Computed values

ZnPt₉Fe₂ (P4/mmm) by r²SCAN => bulk modulus 245 GPa
C9H10F6O5 (P21) by r2SCAN+rVV10 => mean Bader charge (C) 0.90 e, mean Bader charge (H) 0.18 e, mean Bader charge (O) -1.17 e, mean Bader charge (F) -0.67 e